According to MACE-MPA-0+D3(BJ) (machine-learned potential), a neutral strontium-site vacancy (V_Sr) (site 2 of 2) in Sr3Ti2SnO9 (space group P-3m1) (30-site supercell, all Δμ = 0 relative to the elemental phases) has a formation energy of 8.7 eV. At the MACE-MPA-0 (machine-learned potential) level, a neutral silver-on-titanium antisite (Ag_Ti) in Ag3InTiSe4 (space group P-43m) (36-site supercell, all Δμ = 0 relative to the elemental phases) shows a formation energy of 3.1 eV.